Simulation summary

| formula | case | functional | remark | defect transition level (0/-1) above EV of Si0.75Ge0.25 [eV] |
|---|---|---|---|---|
| Si vacancy near the SiO2/Si0.75Ge0.25(001) interface (Si0.75Ge0.25 strained to Si) | 3.3 Å into the Si0.75Ge0.25 from interface 2, at a site bonded to 1 Ge + 3 Si | TASK | one site in one model; one charge is only metastable; the defect moves or rebonds away from this site; a nearby site is lower; a lower state of another sort isn't counted; the same calculation in HSE06 missed its lab check | -0.34 |